Simulation summary

compound; system; functional; lowest zone-center optical phonon frequency (negative if imaginary) [cm-1]
CrB-type BNi; under biaxial strain of +1% in the (001) plane; DFT (r2SCAN); 200.6